First-principles data

- B32 lithium aluminide, (110) facet, 20.2 Å slab: DFT (PBEsol) electronic DOS in a window of about ±0.2 eV centered on the Fermi energy 0.183 states/eV per atom
- PbSnSeS, free-standing 2D crystal: DFT (PBEsol) (remark: doubtful) ionization potential (IP) 3.96 eV
- rhombohedral InGaAl₂O₆ (R3), substitutional cadmium on the aluminum site (site 2 of 2), 1/8 substitution: SevenNet-0 (machine-learned potential) ΔE_sub 6.45 eV
- monoclinic SiGe (Cm), neutral missing silicon atom (site 5 of 5), Ge-rich case, periodic cell with 30 atoms: DFT (PBE) defect formation enthalpy ΔHf 3.14 eV